## Si-doped GaAs (F-43m, 6.9×10²⁰ cm⁻³, 3.12% of Ga sites substituted), periodic array of neutral dopants, at the undoped r2SCAN lattice, no spin-orbit coupling
TASK on r2SCAN geometries results
remark: not checked against measurements
shift on doping of the lowest level into which the conduction band edge splits: -0.123 eV
spectral weight of the lowest level into which the conduction band edge splits: 88 %
shift on doping of the second-lowest level into which the conduction band edge splits: 0.198 eV
spectral weight of the second-lowest level into which the conduction band edge splits: 11 %

## the gas-phase dissociation MoClBr3 → MoClBr2 + Br
ωB97M-V//ωB97X-D3(BJ) results
remark: not checked against measurements
bond dissociation energy at 0 K: 2.64 eV

## reaction Mo(CH2CHCHCH2)3(g) + 3 chd(g) → Mo(s) + 3 cyclo[CH2CH2CH2CH2CHCH](g) + 3 CH2CHCCH(g), chd: 1,3-cyclohexadiene
r2SCAN+rVV10//rev-vdW-DF2 results
remark: this method missed its lab check, putting depositions too far uphill
electronic reaction energy: 2.96 eV
reaction free energy with each gas at 1 bar (200 °C): 0.77 eV
reaction free energy with each gas at 1 bar (300 °C): 0.33 eV
reaction free energy with each gas at 1 bar (400 °C): -0.10 eV

## gaseous bis(cyclopentadienyl)strontium (SrCp2), C atom (bonded to H, 2 C and Sr; one of 10 alike), isolated molecule
r2SCAN+rVV10 results
bond length C-H: 1.08 Å
bond length C-C: 1.41 Å
bond length C-Sr: 2.78 Å

## wurtzite-structure AlN with an overall cation-site B fraction of 25% and the dopants placed only in every other basal plane, stress-free, Al36B12N48 cell
DFT-r2SCAN results
longitudinal sound speed along c at open circuit: 11.78 km/s

## rhombohedral antimony(III) telluride (R-3m, no. 166), Cr interstitial defect (Cr_i)
DFT-HSE06 results
distance from the Cr atom to its nearest neighbour, Te (charge +2): 2.83 Å
distance from the Cr atom to its nearest neighbour, Te (charge +1): 2.88 Å

## YNi4B (P6/mmm, no. 191)
DFT-r2SCAN results
remark: not checked against measurements
Fermi surface area summed over both spins: 19.2 Å⁻²
mean Fermi velocity: 4.32 ×10⁵ m/s
density of states at the Fermi level: 0.364 states/(eV atom)

## otherwise clean silicon (001)-(2×1) surface, reaction SiHCl2* → SiCl2* + H* (decomposition of an adsorbed fragment; the group's H moves to a surface Si atom that is three or more bonds from its site, and its Si atom bonds to a surface Si atom that is two bonds from its site) at the two atoms of one dimer (Si-SiHCl2 and Si-H), 2.36 nm² cell
r2SCAN+rVV10 results
length of the new H-Si bond in the product: 1.49 Å
length of the new Si-Si bond in the product: 2.42 Å

## O(2×2)/Ru(0001) surface with hcp-site O at 1/4 ML coverage, S atom (bonded to 3 Ru of the surface) of reacted COS (split into CO (on Ru) and S (on Ru)), coverage 0.99 per nm²
r2SCAN ΔSCF on r2SCAN+rVV10 geometries results
remark: its lab check passed, but had no case like this; other products may be lower
core-level S 2p3/2 binding energy (from the Fermi level, calibrated to one measured line): 161.38 eV

## InGaZnO4 in a low-density amorphous state at 4.75 g/cm³, O atom (bonded to 1 In and 2 Zn; 2.81 Å from the defect) at an O vacancy holding one H (charge -1; as H on metal; the missing O was bonded to 2 Ga and 1 Zn; nearest metals Zn at 1.7 Å, Ga at 1.7 Å, Ga at 2.9 Å, Ga at 3.5 Å and In at 3.8 Å)
HSE06 on r2SCAN geometries results
remark: such values missed their lab check; a learned potential made the glass; metals trap two of the electrons, and in HSE06 such forms are almost never as stable as charge +1
quadrupole coupling C_Q of ¹⁷O: 5.78 MHz

## incorporated water (one molecule, as H2O or two hydroxyls) in amorphous In-Ga-Zn-O with [In]:[Ga]:[Zn] = 2:3:1, at a site beside a void where it rests at charge 0 as two hydroxyls, with O bonded to Ga at 1.92 Å, In at 2.26 Å, and O bonded to Ga at 1.85 Å, In at 2.28 Å
HISS results
remark: a learned potential made the glass; not checked against measurements, and a related check on crystals missed; one site in one model
energy as two hydroxyls less that as the whole molecule: -0.87 eV

## HfO2 in the tetragonal P42/nmc structure with Al replacing 6.25% of the cations, charge-balanced by vacancies on 1.56% of the O sites, clamped to the polar phase's (111) plane at +2% biaxial strain, in its own lowest orientation, one quasi-random Hf30Al2O63 cell
DFT-PBEsol results
remark: not checked against measurements; the tetragonal cell is distorted, and is tetragonal only on average
calculated band gap (counting any defect levels): 4.21 eV